TaNi7P2 (space group I4/mmm)
functional: DFT (r2SCAN)
mean Bader charge (Ta): 1.36 e
mean Bader charge (Ni): -0.08 e
mean Bader charge (P): -0.40 e